Calculated properties

crystal	space group	system	theory	result
arsenopyrite-type FeSbS	-	(100) slab, spin-unpolarized	r2SCAN	surface energy 1.08 J/m2
palladium(II) diphosphate	C2/c, no. 15	-	r2SCAN	bulk modulus 62 GPa
Mg3Rh5B2	P4/mbm	(100) surface	r2SCAN	work function 3.98 eV
ZnCa$_{2}$Ge$_{3}$	P6$_{3}$/mmc, no. 194	-	r2SCAN	volume 22.2 Å³/atom